Simulation summary

Calculations on hexagonal Zr3Ir2AuAl3 (No. 189) with r²SCAN yield a field gradient Vzz (Ir) of 46.1 ×10²¹ V/m² and a field gradient's asymmetry (Ir) of 0.00.

With r2SCAN+rVV10, we obtain for monoclinic Ba6Pd2As (No. 12) a field gradient Vzz (As) of 2.00 ×10²¹ V/m², a field gradient's asymmetry (As) of 0.86, a quadrupole coupling size (As) of 15.1 MHz and a highest NQR line (As) of 8.42 MHz.

Calculations on orthorhombic Eu2Ir3Ga9 (No. 63) with r²SCAN yield a field gradient Vzz (Eu) of -3.23 ×10²¹ V/m², a quadrupole coupling size (Eu) of 70.4 MHz and a highest NQR line (Eu) of 21.0 MHz.

Calculations on monoclinic Sr6AuN (No. 12) with r2SCAN+rVV10 yield a field gradient Vzz (Au) of 9.69 ×10²¹ V/m², a field gradient's asymmetry (Au) of 0.98, a quadrupole coupling size (Au) of 128 MHz, a highest NQR line (Au) of 73.6 MHz, a field gradient Vzz (N) of 0.25 ×10²¹ V/m² and a field gradient's asymmetry (N) of 0.81.

Calculations on tetragonal ordered Hf0.5Zr1.5Pt (No. 99) with r²SCAN yield a field gradient Vzz (Hf) of 12.2 ×10²¹ V/m², a quadrupole coupling size (Hf) of 995 MHz and a highest NQR line (Hf) of 213 MHz.

Calculations on orthorhombic Ba2PdAuAl4 (No. 38) with r²SCAN yield a field gradient Vzz (Au) of 20.4 ×10²¹ V/m² and a field gradient's asymmetry (Au) of 0.56.

Calculations on tetragonal NiIr2Pt (No. 119) with r²SCAN yield a field gradient Vzz (Pt) of 4.34 ×10²¹ V/m² and a field gradient's asymmetry (Pt) of 0.00.

Calculations on orthorhombic HfZrAuN (No. 63) with r²SCAN yield a field gradient Vzz (Au) of 29.4 ×10²¹ V/m², a field gradient's asymmetry (Au) of 0.08, a quadrupole coupling size (Au) of 389 MHz and a highest NQR line (Au) of 195 MHz.

With r²SCAN, we obtain for orthorhombic Y2IrPtGa4 (No. 38) a field gradient Vzz (Ir) of 11.1 ×10²¹ V/m², a field gradient's asymmetry (Ir) of 0.35, a quadrupole coupling size (Ir) of 219 MHz, a highest NQR line (Ir) of 112 MHz, a field gradient Vzz (Pt) of 16.3 ×10²¹ V/m² and a field gradient's asymmetry (Pt) of 0.02.

Calculations on orthorhombic Zr3AuS (No. 63) with r²SCAN yield a field gradient Vzz (Au) of -23.6 ×10²¹ V/m², a field gradient's asymmetry (Au) of 0.76, a quadrupole coupling size (Au) of 312 MHz and a highest NQR line (Au) of 170 MHz.

Calculations on monoclinic C16H16Au2Cl4CuN10 (No. 12) with r2SCAN+rVV10 yield a field gradient Vzz (Au) of -46.1 ×10²¹ V/m² and a field gradient's asymmetry (Au) of 0.36.

Calculations on monoclinic Li4HgCl6 (No. 8) with r2SCAN+rVV10 yield a field gradient Vzz (Hg) of -12.5 ×10²¹ V/m², a field gradient's asymmetry (Hg) of 0.05, a quadrupole coupling size (Hg) of 117 MHz and a highest NQR line (Hg) of 58.7 MHz.

With r²SCAN, we obtain for hexagonal Ti2PtCuGa2 (No. 187) a field gradient Vzz (Pt) of 23.0 ×10²¹ V/m² and a field gradient's asymmetry (Pt) of 0.00.

With r2SCAN+rVV10, we obtain for tetragonal AgHg2BSe4 (No. 82) a field gradient Vzz (B) of -0.03 ×10²¹ V/m², a quadrupole coupling size (B) of 0.029 MHz and a highest NQR line (B) of 0.015 MHz.

Calculations on tetragonal Ba4AgAu (No. 123) with r²SCAN yield a field gradient Vzz (Ba) of -2.01 ×10²¹ V/m², a quadrupole coupling size (Ba) of 11.5 MHz, a highest NQR line (Ba) of 5.98 MHz and a field gradient Vzz (Ag) of -0.80 ×10²¹ V/m².

With r²SCAN, we obtain for hexagonal Y3Ir2PtZn3 (No. 189) a field gradient Vzz (Pt) of 3.22 ×10²¹ V/m² and a field gradient's asymmetry (Pt) of 0.00.

With r²SCAN, we obtain for Sr3IrO6 (P21/c) a field gradient Vzz (Ir) of 2.90 ×10²¹ V/m², a field gradient's asymmetry (Ir) of 0.51, a quadrupole coupling size (Ir) of 57.2 MHz and a highest NQR line (Ir) of 29.8 MHz.

With r2SCAN+U, we obtain for orthorhombic BiFe2OsO8 (No. 65) a field gradient Vzz (Os) of -28.9 ×10²¹ V/m², a field gradient's asymmetry (Os) of 0.12, a quadrupole coupling size (Os) of 602 MHz and a highest NQR line (Os) of 302 MHz.

Calculations on tetragonal BaPdPtAl2 (No. 129) with r²SCAN yield a field gradient Vzz (Pt) of -11.6 ×10²¹ V/m² and a field gradient's asymmetry (Pt) of 0.00.

With r²SCAN, we obtain for NbRu2Pt (P4/mmm) a field gradient Vzz (Nb) of 0.21 ×10²¹ V/m², a quadrupole coupling size (Nb) of 1.66 MHz, a highest NQR line (Nb) of 0.276 MHz, a field gradient Vzz (Ru) of -1.50 ×10²¹ V/m² and a field gradient's asymmetry (Ru) of 0.73.

With r²SCAN, we obtain for orthorhombic BaPtCd2 (No. 63) a field gradient Vzz (Pt) of 21.5 ×10²¹ V/m² and a field gradient's asymmetry (Pt) of 0.47.

Calculations on orthorhombic Sr2AuGa5 (No. 63) with r²SCAN yield a field gradient Vzz (Au) of 38.3 ×10²¹ V/m², a field gradient's asymmetry (Au) of 0.22, a quadrupole coupling size (Au) of 507 MHz and a highest NQR line (Au) of 255 MHz.

With r²SCAN, we obtain for Mg6IrPt5 (P2/m) a field gradient Vzz (Ir) of 15.6 ×10²¹ V/m², a field gradient's asymmetry (Ir) of 0.23, a quadrupole coupling size (Ir) of 307 MHz and a highest NQR line (Ir) of 155 MHz.

Calculations on Ca3AuSn3Ge2 (P-62m) with r²SCAN yield a field gradient Vzz (Au) of -6.02 ×10²¹ V/m² and a field gradient's asymmetry (Au) of 0.00.

With r2SCAN+rVV10, we obtain for AgAuTe4 (P2/c) a field gradient Vzz (Au) of 23.5 ×10²¹ V/m², a field gradient's asymmetry (Au) of 0.14, a quadrupole coupling size (Au) of 311 MHz and a highest NQR line (Au) of 156 MHz.

With r²SCAN, we obtain for tetragonal Sr2LaZn (No. 99) a field gradient Vzz (La) of 4.41 ×10²¹ V/m², a quadrupole coupling size (La) of 22.0 MHz, a highest NQR line (La) of 4.71 MHz, a field gradient Vzz (Zn) of 0.66 ×10²¹ V/m², a quadrupole coupling size (Zn) of 1.95 MHz and a highest NQR line (Zn) of 0.585 MHz.

With r²SCAN, we obtain for rhombohedral Sc4CuAu2Ga (No. 166) a field gradient Vzz (Au) of 0.35 ×10²¹ V/m² and a field gradient's asymmetry (Au) of 0.00.

Calculations on tetragonal Y3Pt2Zn (No. 123) with r²SCAN yield a field gradient Vzz (Pt) of -6.40 ×10²¹ V/m² and a field gradient's asymmetry (Pt) of 0.00.

Calculations on tetragonal MgIr2Ga (No. 123) with r²SCAN yield a field gradient Vzz (Ir) of -3.70 ×10²¹ V/m² and a field gradient's asymmetry (Ir) of 0.32.

With r²SCAN, we obtain for Ca2LaAu2 (P4/mbm) a field gradient Vzz (Au) of 16.3 ×10²¹ V/m², a field gradient's asymmetry (Au) of 0.53, a quadrupole coupling size (Au) of 215 MHz and a highest NQR line (Au) of 112 MHz.

With r²SCAN, we obtain for orthorhombic Y4IrSe2S (No. 74) a field gradient Vzz (Ir) of -26.9 ×10²¹ V/m², a field gradient's asymmetry (Ir) of 0.04, a quadrupole coupling size (Ir) of 530 MHz and a highest NQR line (Ir) of 265 MHz.

With r2SCAN+rVV10, we obtain for AuV2Te6 (C2/m) a field gradient Vzz (Au) of -34.0 ×10²¹ V/m², a field gradient's asymmetry (Au) of 0.06, a quadrupole coupling size (Au) of 449 MHz and a highest NQR line (Au) of 225 MHz.